N replacing O (site 2 of 2) in a sheet of ScOI (on 1 of 8 sublattice sites) was studied in SCAN+rVV10, where its calculated widest DOS gap near the Fermi level EF equals 2.583 eV and its calculated occupied-unoccupied gap equals 0.000 eV.

Within HSE06, a neutral Ag-site vacancy in AgBiTe2 [R-3m] (28 atoms per supercell) is found to have a calculated widest DOS gap near the Fermi level EF of 0.550 eV and a calculated occupied-unoccupied gap of 0.000 eV. In experiments on undoped AgBiTe2 (rocksalt (B1), Fm-3m), the band gap is 0.3 eV.

Within SOGGA, BaLaAgS3 [Cmcm] is found to have a calculated widest DOS gap near the Fermi level EF of 1.768 eV and a calculated occupied-unoccupied gap of 1.768 eV.

Within HISS, Se replacing O (site 3 of 4) in NaH2S2O4 [C2] (6.25% Se substitution) (remark: doubtful: the cell isn't fully relaxed) is found to have a calculated widest DOS gap near the Fermi level EF of 5.072 eV and a calculated occupied-unoccupied gap of 5.072 eV.